Simulation summary

At the r²SCAN+rVV10 level, a-(La2O3)0.361(HfO2)0.639 (remark: a learned potential made the glass) shows a density (d) of 7.440 g/cm³, an E-modulus of 98.545 GPa, an average cation coordination number of 6.459, an average bond distance of 2.314 angstrom and a formation energy per atom (E_form) of -3.749 eV atom⁻¹.